LiAgIn2Se4 (space group I-4) by HLE17 -> m_e* 0.25 m_e
C4Te6 (space group P21/c) by evGW0@r²SCAN -> theoretical E_g 1.14 eV
Ag3H2F (space group Immm), at 1.5 GPa by PBEsol -> lowest zone-center optical phonon frequency (negative if imaginary) -81.72 cm-1
emplectite CuBiS2, -1.6% uniaxial strain along [001] by r2SCAN -> strain energy 0.943 meV/atom, uniaxial stress (tension positive) -0.850 GPa
Sr2Ge (space group Fm-3m) by B3LYP -> theoretical E_g 1.31 eV
Cs2MoF5 (space group P4/mmm), +1.5% biaxial strain in the (001) plane by r2SCAN (remark: not the ground state) -> magnetic moment per atom 0.38 Bohr magnetons per atom
MgBr2 (space group P63mc), on the lattice of MgCl2 by r²SCANh -> theoretical E_g 6.35 eV [experiment: unstrained MgBr2 (P-3m1): band gap = 8.2 eV]
KY2BiO6 (space group R3), at 8 GPa by LDA -> atomic volume 13.8 Å³/atom
ZnS (space group P63mc), at 5 GPa by r2SCAN -> lowest zone-center optical phonon frequency (negative if imaginary) 20.09 cm-1, orientationally averaged electronic relative permittivity ε_r,∞ 5.445, zero-frequency electronic refractive index (directional average) 2.333, n_e − n_o 0.003 [experiment: ZnS (phase not stated) at ambient pressure: electronic permittivity = 5.07 (square of refractive index, labelled sodium D line), refractive index = 2.356 (Ag-activated); ZnS (wurtzite, P63mc) at ambient pressure: size of the birefringence = 0.02]
ZrNbV4 (space group F-43m) by HSE06 -> theoretical E_g 0.00 eV
MnTlSn (space group I4mm) by PBEsol -> elastic stiffness constant C33 53.53 GPa, elastic stiffness constant C44 -13.84 GPa, maximum local spin moment 3.646 Bohr magnetons
BaB2SiTe6 (space group P1), on the lattice of BaB2SiSe6 by PBEsol (remark: without LO-TO splitting) -> highest optical phonon frequency at Γ 641 cm-1